First-principles data

At the r2SCAN+rVV10 level, the reaction SiH3CH3(g) → SiH2CH3* + H* (dissociative adsorption) at two neighbouring rebonded atoms at a step's foot (bare Si and bare Si) on adsorbate-free Si(001)-2×1 with SB steps in the rebonded configuration (4.73 nm² supercell) (remark: the steps were kept buckled, though a level form with spins is lower in some methods) shows a d(Si–Si) at the TS (bond formed) of 3.08 Å, a d(H–Si) at the TS (bond formed) of 1.74 Å, a R(Si-H) in the transition-state geometry, bond broken of 1.67 Å and a lower bound on ν_imag at the transition state of 113 cm-1.
At the optB88-vdW//rev-vdW-DF2 level, cyclo-CH₂CH₂CH₂CHCH adsorbed on the Co/Si-terminated CoSi₂(110) surface (remark: the same calculation in rev-vdW-DF2 missed its lab check) shows an Ead (negative = bound) of -1.49 eV and a formation energy ΔEf with respect to gaseous CH₄ and H₂ of 3.31 eV.
At the PBEsol ΔSCF on r2SCAN geometries level, the P_{Si}–Va_{C} pair in 4H-silicon carbide in P6₃mc (4H polytype, charge +1, on the C site with 4 Si at 1.88 to 1.90 Å and the Si site with 4 C at 1.89 to 1.90 Å, atom: Si with 3 C at 1.86 to 1.88 Å, 1.9 Å from the defect) (remark: such values missed their lab check; the frozen core may make Si's shifts 10 to 20% too large; less sure, as charge may have moved towards the hole) shows a ΔEB(Si 2p) relative to the same site in the perfect lattice of 0.30 eV and a Si 2p core-level binding energy shift relative to the average over Si sites in the perfect crystal of 0.28 eV.
At the HSE06 (relaxed in HSE06) level, the O-site Cl dopant in amorphous InGaZnO (In/Ga/Zn = 2/1/1) (parent site O, CN = 4: Zn 1.94 Å, In 2.12 Å, In 2.14 Å, In 2.19 Å, Fermi level: CBM, references: ½Cl₂, ½O₂) (remark: a learned potential made the glass; not checked against measurements; one site in one model; includes a lasting rearrangement of the glass) shows an E^f (q = -1) of 2.93 eV.
At the harmonic transition-state theory on rev-vdW-DF2 level, Al(CH₃)Cl₂(a) → Al(CH₃)Cl(a) + Cl(a) on the Ni(111) facet (remark: this method missed its lab check on barriers) shows a log10 of the site-normalized backward rate constant in s⁻¹ at unit coverages, 300 °C of 10.9 and a log10 of the reaction probability per incident gas molecule at 300 °C of 0.0.
At the RPBE//r2SCAN+rVV10 level, the reaction Mg(CH3CN)* + CH3CN(g) → Mg(CH3CN)2* at a top Mg atom (originally bonded to 5 Cl) on (10-14) surface of MgCl₂ (1.56 nm² supercell) (remark: not checked against measurements; a state may be metastable) shows a ΔE of ligand uptake of 0.10 eV.
At the LAK on r2SCAN geometries level, an In atom (bonded to 5 O at 2.09 to 2.23 Å) in InGaZnO₄ quenched into the amorphous state at 3 K ps⁻¹ (pristine structure from quench run 1) (remark: such values missed their lab check, which had only other elements; a learned potential made the glass) shows a C_Q (e²qQ/h) of ¹¹⁵In of 365 MHz.
According to r²SCAN, an In atom (neighbours O at 2.10, 2.19, 2.21 and 2.24 Å; nearest metal Zn at 3.06 Å; 2.08 Å from the defect) with the most spin in its sphere at an O vacancy (charge +1; the missing O was bonded to 2 In and 1 Ga; nearest metals In at 2.1 Å, Ga at 2.5 Å, In at 2.6 Å, Zn at 3.1 Å and In at 4.0 Å) in amorphous phase of In-Ga-Zn-O with 1:1:2 cation stoichiometry (remark: a learned potential made the glass; this form is never the stable one in HSE06) has a local s spin magnetization inside the PAW sphere of 0.152 electrons, a p-projected spin density integrated over the atomic PAW sphere of 0.078 electrons and an atomic d spin population ρd within the PAW radius of 0.001 electrons.
According to optB88-vdW//rev-vdW-DF2, H₂ on O-precovered Ru(0001) (7.9 O/nm²) (supercell area of 1.02 nm²) (remark: the same calculation in rev-vdW-DF2 missed its lab check on clean surfaces) has an Ead (negative = bound) of -0.26 eV.
According to r²SCAN, 4H-SiC:N (P63mc, [N] = 1.0×10²¹ cm⁻³, 2.08% of C sites) (ordered array of neutral impurities on quasi-cubic (k) sites, 4 nearest-neighbor Si, pure host's r2SCAN lattice, local symmetry 3m, spin-orbit coupling neglected) (remark: not checked against measurements; another form is close in energy, and other methods may prefer it) has a rigid-band EF − E_CBM of the pure host at equal electron concentration of 0.331 eV and a rigid-band DOS at EF of the host at the same n-type carrier concentration of 6.6e+21 per eV per cm³.
At the optB88-vdW//rev-vdW-DF2 level, fluorine loss from adsorbed SiF₃ (SiF₃* → SiF₂* + F*) on the Si/Ti-terminated C54-TiSi₂(131) slab with bulk axes a < b < c (remark: the same calculation in rev-vdW-DF2 missed its lab check) shows an energy barrier for the surface reaction from the adsorbed initial state of 0.12 eV.
At the rev-vdW-DF2//r2SCAN+rVV10 level, the reaction 2 As (top layer) → As2(g) + a dimer vacancy (desorption of a group V dimer) at the two atoms of one dimer (bare As and bare As) on c(4×4)β reconstruction of clean In₀.₅Ga₀.₅As(001) (middle dimer in its block, cell area 1.38 nm²) (remark: not checked against measurements; for the first to leave a perfect terrace; one random arrangement of the alloy) shows a reaction energy with products at infinite separation of 3.54 eV.